Simulation summary

NbPtCu4 (F-43m), Zn substituting for Cu, 1 in 16 by HSE06 → density of states within about 0.4 eV of the Fermi level 0.349 states/eV per atom